First-principles data

Al2Co3Ir3 (space group #187)
functional: DFT (PBEsol)
ΔE_f: -0.22 eV/atom

δ-tungsten mononitride
functional: DFT (PBE)
DOS near E_F (about ±0.2 eV): 0.530 states/eV per atom
mean Fermi speed: 6.909 10⁵ m/s

AlGa5Ru6 (space group #47)
functional: DFT (PBE)
DOS near E_F (about ±0.4 eV): 0.804 states/eV per atom
modulus of rigidity (Hill average): 94.69 GPa
isotropic Young's modulus in the Voigt–Reuss–Hill (VRH) scheme: 246.0 GPa

Pt8GeSi3 (space group C2/m), neutral Ge-on-Pt antisite (next to 2 Ge, 6 Pt and 2 Si), 24-atom cell
functional: r2SCAN meta-GGA
average outward displacement of the defect's nearest neighbors: 0.017 Å
largest displacement magnitude among host-lattice atoms: 0.111 Å

Si3CGe2 (space group Cm), As substituting for C (site 2 of 2), 1 in 6
functional: DFT (PBEsol)
substitutional energy: -0.77 eV

Hf2Se3S3 (space group #6), freestanding sheet, layer count 3
functional: vdW-DF-C09
remark: doubtful
ionization energy: 5.66 eV

SnO (space group Pmn21)
functional: r²SCAN+D3(BJ)
a-axis length: 3.306 Å
lattice constant b: 5.737 Å
unit-cell parameter c: 4.050 Å
calculated density: 5.825 g/cm3
average nearest-neighbour interatomic distance: 2.121 Å
average spacing between neighboring layers: 5.737 Å
expt.: SnO (tetragonal, PbO (red) type, P4/nmm): density = 6.25 g/cm³

Cr2CO (space group P-6m2)
functional: PET-MAD-S 1.6 (machine-learned potential)
lowest q = 0 optical phonon frequency ν_opt (minus sign if imaginary): 213.3 cm⁻¹

SnZrSe4, freestanding sheet
functional: DFT-LDA
E_vac − E_F: 6.02 eV

Mo2Ti (space group #69)
functional: PET-OMAD-S (machine-learned potential)
mean atomic volume: 15.4 Å^3/atom

(110)-oriented cristobalite-like germanium diselenide surface (space group #122), 12.2-Å-thick slab
functional: DFT (PBE)
remark: doubtful: it includes the strain energy of another functional's geometry
surface energy γ: 0.41 J/m^2

alumina, film, in (0001) orientation,, t ≈ 9 Å, outermost Al atoms replaced with In
functional: SCAN
CBM depth below vacuum: 2.28 eV

Mo2Te3S (space group #8), freestanding sheet, 1-layer
functional: vdW-DF-C09
remark: doubtful
CBM depth below vacuum: 4.25 eV

(001)-oriented rock-salt cesium chloride surface, 10.3-Å-thick slab
functional: DFT (PBE)
CBM depth below vacuum: 1.12 eV

LiMg2Ag3 (space group P-3m1)
functional: DFT (PBE)
DOS near E_F (about ±0.4 eV): 0.319 states/eV per atom
modulus of rigidity (Hill average): 18.52 GPa
isotropic Young's modulus in the Voigt–Reuss–Hill (VRH) scheme: 50.09 GPa
highest Γ-point phonon frequency of the simulation cell: 312.1 cm⁻¹
polarization-averaged intraband plasma energy: 7.856 eV
ħω_p,ab: 7.901 eV

NaCsF3 (space group #221)
functional: DFT (PBE)
ΔE_f: -2.10 eV/atom